First-principles data

Compound  Symmetry  Case  Theory  Refractive index at 589 nm with excitons  measured
BeCdSe2  P-4m2  on the lattice of BeZnSe2  HSE06+BSE  2.779  -
YAlO3 (yttrium orthoaluminate)  Imma  -1% uniaxial deformation along [100]  HSE06+BSE  2.065  unstrained YAlO3 (Pnma): refractive index 1.95 (single crystal, at 370 nm, Ce-activated)
MgS  P42/mnm  -1% biaxial strain in the (110) plane  HSE06+BSE  2.230  unstrained MgS (B1, Fm-3m): refractive index 2.271 (at 589 nm)
B1 gallium nitride  -  -  HSE06+BSE  2.847  GaN (wurtzite, P63mc): refractive index 2.33 (visible range)
MgGa4O7  C2/c  under 6 GPa  HSE06+BSE  1.887  -
BeGa2SiN4  I-42m  -  HSE06+BSE  2.316  -
Mg6GeO8  Fm-3m  at 6 GPa  G0W0+BSE  1.732  -
monoclinic zirconia  P21/c  -  HSE06+BSE  2.314  refractive index 2.2 (baddeleyite, at 589 nm)
rock-salt aluminum nitride  -  [111] axis strained by +1.6%, remaining dimensions unchanged  HSE06+BSE  2.374  unstrained AlN (phase not stated): refractive index 2.2 (single crystal, approximate, nearly constant over 400-600 nm)
H4GeNCl3  R3  under 1 GPa  G0W0+BSE  2.009  -
BaSr2CaO4  Cmmm  -  HSE06+BSE  2.100  -
ZrGeO4 (zirconium germanate)  I41md  lattice parameters set to ZrPbO4 values  G0W0+BSE  2.304  -
FrInS2  C2/c  -  HSE06+BSE  2.228  -
ordered Mg0.375Zn0.625S  P3m1  -  HSE06+BSE  2.393  -
ordered Si0.75Ge0.25O2  Pmmm  -  G0W0+BSE  1.782  -
3R-copper aluminum oxide  -  -  HSE06+BSE  2.464  -